{"compound": "bare m-HfO2(-111) surface", "system": "C atom (bonded to O and Co, and to O of the surface) of intact adsorbed CoCp(CO)2, adsorbed at a surface density of 0.76 × 10¹⁴ per cm²", "method": "r²SCAN on r²SCAN+rVV10 geometries", "remark": "less sure, as electrons probably drifted into a level that the hole pulls down", "Bader charge of C with the core hole (hole charge included) [e]": 0.36, "screening electrons gained by the adsorbate with the core hole (Bader count, which overstates charge transfer)": 0.70}
{"compound": "bare β-Si3N4(10-10)", "system": "C atom (in C2H3O2; bonded to 3 H and C) of reacted acetic acid (split into C2H3O2 (on Si) and H (on N)), coverage 0.76 per nm²", "method": "r²SCAN on r²SCAN+rVV10 geometries", "remark": "other products may be lower", "Bader atomic charge q(C) in the electronic ground state [e]": -0.02}